Computed values

crystal & symmetry & system & functional & remark & isotropic hyperfine interaction with the oxygen-17 nucleus [MHz] & anisotropic ¹⁷O hyperfine coupling constant b (A∥ = a + 2b) [MHz] \\
\hline
alpha-quartz SiO2 & - & substitutional Pt impurity at the Si site, charge 0, spin 1, about C2 symmetry, nucleus: O with 1 Si at 1.62 Å and 1 Pt at 1.87 Å, 1.87 Å from the atom with the most spin, mean of 2 alike & r²SCAN on HSE06 geometries & in a test radical the isotropic part was over 25% off the all-electron value & -17.9 & -18.1 \\
monoclinic HfO2 & P2_1/c & substitutional Mn impurity at the Hf site, charge +2, spin 5/2, about C1 symmetry, nucleus: O with 1 Mn at 1.83 Å and 2 Hf at 2.12 to 2.17 Å, 1.83 Å from the atom with the most spin & r²SCAN on HSE06 geometries & in a test radical the isotropic part was over 25% off the all-electron value & -4.42 & -4.50 \\